Simulation summary

compound & symmetry & case & functional & remark & result \\
\hline
Ni5AlSe2 & - & neutral Se-on-Ni antisite (10-fold site) in a sheet, 32-atom cell & DFT (r2SCAN) & - & height between the outermost atoms 6.808 Å; mean outward shift of the defect site's first shell of neighbours 0.123 Å; largest shift of a host atom 0.599 Å \\
Sc3GaAl2N6 & P3m1 & C substituting for N (site 6 of 6), 1 in 18 & r2SCAN+rVV10 & doubtful: it includes the strain energy of another functional's geometry & substitution energy 3.91 eV \\
Ti$_{2}$NAs & P6$_{3}$/mmc & neutral vacancy on the nitrogen sublattice, simulation box of 32 atoms & r2SCAN+SOC & - & density of states within about 0.4 eV of the Fermi level 0.478 states/eV per atom \\
PtCo$_{2}$Te$_{6}$ & P$\bar{3}$1m & (11$\bar{2}$0) face, t$_{film}$ = 6.7 Å & HSE03 & doubtful: it includes the strain energy of another functional's geometry & surface energy 0.76 J/m² \\
MoTa$_{3}$ & Immm & (010) face, t$_{film}$ = 9.2 Å & DFT-PBEsol & - & surface energy 2.74 J/m² \\
Cu$_{3}$Ni$_{8}$ & C2/m & - & MACE-MPA-0 (machine-learned potential) & - & shear modulus (Hill average) 77.07 GPa; Young's modulus (Hill average) 201.9 GPa; Poisson's ratio (Hill average) 0.310; longitudinal speed of sound in a polycrystal 5.606 km/s; transverse speed of sound in a polycrystal 2.942 km/s; elastic Debye temperature 438.0 K \\
H$_{2}$Cd$_{2}$O$_{3}$ & P$\bar{3}$m1 & ultrathin sheet, number of layers: 2 & HISS & - & theoretical band gap 3.19 eV \\
Sn$_{5}$Mg & P$\bar{6}$2m & (10$\bar{1}$0) face, t$_{film}$ = 4.9 Å & rev-vdW-DF2 & doubtful: it includes the strain energy of another functional's geometry & surface energy 0.42 J/m² \\
Ni6Zn8Ga & R-3 & - & DFT-PBEsol & - & energy of formation -0.16 eV per atom \\
Al$_{2}$InP$_{2}$Sb & I$\bar{4}$m2 & (100) face, t$_{film}$ = 8.2 Å & LAK & - & ionization potential 5.16 eV \\
Y2Pd6P3 & P31m & neutral Y-on-Pd antisite (3-fold site), 33-atom cell & DFT (r2SCAN) & - & mean outward shift of the defect site's first shell of neighbours 0.134 Å; largest shift of a host atom 0.323 Å \\
La$_{4}$GePTe$_{2}$ & P2/m & neutral vacancy on the lanthanum sublattice (next to 1 Ge, 2 P and 3 Te), simulation box of 32 atoms & hybrid DFT (HSE06) & - & density of states within about 0.4 eV of the Fermi level 0.158 states/eV per atom \\